First-principles data

[transition-state theory on optB88-vdW//r²SCAN+rVV10] β-Si₃N₄(0001) with 6.0 × 10¹⁴ cm⁻² OH and 6.0 × 10¹⁴ cm⁻² NH, reaction O-H* + RuCpEt(CO)2 → O-Ru(C5H5)(CO)2* + C2H6 (RuCpEt(CO)2 = dicarbonyl(cyclopentadienyl)(ethyl)ruthenium), supercell area 1.50 nm², p_gas = 10 Pa (remark: not checked against measurements; the slab has a lower form): Arrhenius activation energy for product desorption into the gas phase at 250 °C = 0.25 eV, log10(k_des/s⁻¹) of the gaseous product at 250 °C = 11.7
[transition-state theory on rev-vdW-DF2//r²SCAN+rVV10] amorphous Al₂O₃ film surface with an areal OH density of 7.2/nm², reaction [C5H7O2]* + Mo(PhEt)2 → [C5H7O2]Mo(PhEt)* + PhEt (Mo(PhEt)2 = bis(ethylbenzene)molybdenum) at a full inhibitor layer of acetylacetone (enol) (bound by Hacac + OH* → C5H7O2* + H2O; 3.6 per nm²), less one molecule per cell,, supercell area 1.11 nm², p_gas = 10 Pa (remark: not checked against measurements; one patch of a glass that a learned potential made; the slab has a lower form; with estimated vibrations): Arrhenius activation energy for product desorption into the gas phase at 250 °C = 0.51 eV, log10(k_des/s⁻¹) of the gaseous product at 250 °C = 11.8
[transition-state theory on optB88-vdW//r²SCAN+rVV10] amorphous HfO₂ film surface with an areal OH density of 6.7/nm², reaction O-H* + HfCp(OMe)3 → O-Hf(C5H5)(OMe)2* + MeOH (HfCp(OMe)3 = (cyclopentadienyl)trimethoxohafnium), supercell area 1.19 nm², p_gas = 10 Pa (remark: not checked against measurements; includes a surface proton's move; one patch of a glass that a learned potential made): Arrhenius activation energy for product desorption into the gas phase at 250 °C = 0.44 eV, log10(k_des/s⁻¹) of the gaseous product at 250 °C = 12.7
[transition-state theory on HSE06-D3(BJ)//r²SCAN+rVV10] amorphous SiO₂ film surface with an areal OH density of 4.1/nm², reaction C3H9OSi* + H* → C3H10OSi at a full inhibitor layer of (diethylamino)trimethylsilane (bound by SiMe3(NEt2) + H* → SiC3H9* + C4H11N; 2.8 per nm²), cell footprint 1.45 nm² (remark: r2SCAN+rVV10 missed its lab check on layers' densities and losses; one patch of a glass that a learned potential made; the slab has a lower form; with estimated vibrations): Arrhenius activation energy for product desorption into the gas phase at 250 °C = 0.63 eV, log10(k_des/s⁻¹) of the gaseous product at 250 °C = 11.4
[transition-state theory on ωB97M-V//r²SCAN+rVV10] amorphous WO3 with 4.1 OH per nm² (a model of tungsten's native oxide), reaction C2H3O2* + H* → AcOH at a full inhibitor layer of acetic acid (bound by AcOH + OH* → C2H3O2* + H2O; 3.4 per nm²), 1.46 nm² cell (remark: r2SCAN+rVV10 missed its lab check on layers' densities and losses; one patch of a glass that a learned potential made): Arrhenius activation energy for product desorption into the gas phase at 250 °C = 0.83 eV, log10(k_des/s⁻¹) of the gaseous product at 250 °C = 10.3
[transition-state theory on rev-vdW-DF2//r²SCAN+rVV10] bare TiN(100), reaction [C4H9S]* + ZrCl4 → Cl* + [C4H9S]ZrCl3 at a full inhibitor layer of butanethiol (bound by BuSH → C4H9S* + ½ H2; 5.6 per nm²), 1.78 nm² cell, gas at 10 Pa (remark: not checked against measurements; in the adsorbed product the ligand only bridges to the surface; other bonds change too; the reference layer relaxed to a lower form; with estimated vibrations): Arrhenius activation energy for product desorption into the gas phase at 250 °C = 0.73 eV, log10(k_des/s⁻¹) of the gaseous product at 250 °C = 12.8
[transition-state theory on HSE06-D3(BJ)//r²SCAN+rVV10] amorphous TiO₂ film surface with an areal OH density of 4.1/nm², reaction O-H* + HfCp2Me2 → O-Hf(C5H5)2Me* + CH4 (HfCp2Me2 = bis(cyclopentadienyl)dimethylhafnium), supercell area 1.46 nm², p_gas = 10 Pa (remark: not checked against measurements; one patch of a glass that a learned potential made): Arrhenius activation energy for product desorption into the gas phase at 250 °C = 0.20 eV, log10(k_des/s⁻¹) of the gaseous product at 250 °C = 11.0
[transition-state theory on optB88-vdW//r²SCAN+rVV10] amorphous Si₂N₂O functionalized with NH₂ at 1.7/nm², OH at 3.4/nm² and NH at 3.4/nm², reaction N-H* + PCl3 → N-PCl2* + HCl, supercell area 1.18 nm², p_gas = 10 Pa (remark: not checked against measurements; its edge-sharing tetrahedra may be unusually reactive; one patch of a glass that a learned potential made; the adsorbed by-product has given its proton to another atom; the slab has a lower form): Arrhenius activation energy for product desorption into the gas phase at 250 °C = 0.62 eV, log10(k_des/s⁻¹) of the gaseous product at 250 °C = 10.5